First-principles data

Formula  Space group  Case  Method  Remark  Result  expt.
ordered Mg0.4Zn0.6O  R3m  Ga-for-Zn substitution (site 2 of 3), 1 in every 9 substituted  BLYP  doubtful: it includes the strain energy of another functional's geometry  substitution energy 0.50 eV  -
Ga2TeSe  P3m1  -  PBE+D3(BJ)  -  volume 27.1 Å³/atom  -
ordered AlAs0.25Sb0.75  R3m  (11-20) slab, thickness t = 4.3 Å  PBE+D3(BJ)  -  ionization potential 5.28 eV  -
Zr2CN  P4/mmm  neutral interstitial C, 32-atom simulation cell  r²SCAN  -  density of states within about 0.4 eV of the Fermi level 0.241 states/eV per atom  -
Fe3Co  Cmmm  (010) slab, thickness t = 7.9 Å  PBEsol  -  work function 5.02 eV  -
ThCo2Si2  I4/mmm  (100) slab, thickness t = 4.0 Å  rVV10  -  magnetic moment 0.00 μB/atom  -
ordered Sc0.5Ga0.5N  R-3m  (10-10) slab, thickness t = 5.4 Å  PBEsol  -  mean distance to the nearest neighbour 1.926 Å; distance between the film's outermost nuclei 7.714 Å; shortest distance between two atoms 1.837 Å  -
β-Sn  I41/amd  -  LDA  -  density of states within about 0.2 eV of the Fermi level 0.456 states/eV per atom; mean Fermi velocity 13.08 10⁵ m/s  -
MgSnN2  P-6m2  (11-20) slab, thickness t = 5.6 Å  PET-OMAD-S (machine-learned potential)  -  surface energy 1.15 J/m2  -
3R-MoS2  -  two-dimensional crystal, 1L  LDA  -  electron affinity 4.22 eV  MoS2 (P63/mmc): electron affinity 4 eV
ordered In0.5Ga0.5As  Cm  (010) slab, thickness t = 8.3 Å  PBE  doubtful: it includes the strain energy of another functional's geometry  surface energy 0.47 J/m2  -
Pd3PtAl3Ge  R3  -  PW91  doubtful: it includes the strain energy of another functional's geometry  energy of mixing from Pd4Al3Ge and Pt4Al3Ge in the R3 structure -14.01 meV/atom  -
BaSrZnTeO6  F-43m  -  PBEsol+U  doubtful  mean electronic relative permittivity 4.517; long-wavelength refractive index (mean over directions) 2.125  -
ordered Ge0.25Si0.75  R3m  -  PBEsol  -  computed smallest direct gap 1.074 eV  -
Hf3Ti3O  Cm  -  PBEsol  -  density of states within about 0.4 eV of the Fermi level 0.859 states/eV per atom  -
ZrTi2N3  I4/mmm  -  PBEsol  -  lattice constant a 3.079 Å; lattice constant c 13.02 Å; density 6.162 g/cm³; mean distance to the nearest neighbour 2.086 Å; shortest distance between two atoms 2.041 Å  -
ordered GeS0.5Te0.5  Cm  neutral vacancy on the Ge sublattice (site 2 of 2), -2% biaxial strain in the (100) plane (hexagonal {0001}), 36-atom supercell, referenced to the pure elements  PBE  doubtful: it includes the strain energy of another functional's geometry  formation energy 0.48 eV  -
CdPdO2  Pmna  (110) slab, thickness t = 3.5 Å  PBEsol  -  surface energy 1.10 J/m2  -
willemite-II Si3N4  -  -  PBEsol  -  Vickers hardness (empirical estimate) 22.00 GPa; longitudinal speed of sound in a polycrystal 11.46 km/s; transverse speed of sound in a polycrystal 6.485 km/s; elastic Debye temperature 1010 K  Si3N4 (amorphous): Debye temperature 985 K; Si3N4 (phase not stated): Knoop hardness 1500 kgf/mm² (0.1 kgf load), longitudinal speed of sound 11 km/s, transverse speed of sound 6.2 km/s
Ru2NiAl3  Cmmm  (010) slab, thickness t = 18.5 Å  PBE  -  density of states within about 0.2 eV of the Fermi level 0.353 states/eV per atom  -
ordered Si0.5Sn0.25Ge0.25  P-4m2  -  GLLB-SC  -  computed band gap 0.48 eV  -
CdZn5O6  P3m1  -  PBE  -  lattice constant a 3.324 Å; lattice constant c 16.33 Å  -
ScGaAl2O6  R3  -  LDA  -  formation energy -3.26 eV/atom  -
RuB2  Pmmn  (100) surface, 5.7 Å film  PBEsol  -  density of states within about 0.2 eV of the Fermi level 0.365 states/eV per atom  -
LiCdO2  R-3m  (11-20) slab, thickness t = 6.4 Å  PBEsol  -  surface energy 0.99 J/m2  -
TiAl  P4/nmm  (100) slab, thickness t = 5.6 Å  r²SCAN  -  work function 3.58 eV  -
BN  P-6m2  two-dimensional crystal, 1L  r2SCAN+rVV10  -  cleavage energy 0.36 J/m2  -
SbPO4  P2_1/m  -  PBE+D3  doubtful: it includes the strain energy of another functional's geometry  formation energy -1.70 eV/atom  -
Ta2PdS6  C2/m  -  PBE+D3(BJ)  -  density of states within about 0.4 eV of the Fermi level 0.139 states/eV per atom  -
Li2NbBiO6  R-3  Ti-for-Bi substitution, 1 in every 4 substituted  PBE  -  mean distance from the doped site to its 6 nearest neighbours 2.013 Å; change in volume per atom -2.678 %  -
hexagonal close-packed Pd  -  (10-10) slab, thickness t = 9.6 Å  EAM (force field)  -  surface energy 1.60 J/m2  Pd (fcc, Fm-3m): mean surface energy 2.1 J/m²
NiAuSn2  P-3m1  (11-20) slab, thickness t = 6.3 Å  r²SCAN  -  density of states within about 0.2 eV of the Fermi level 0.544 states/eV per atom  -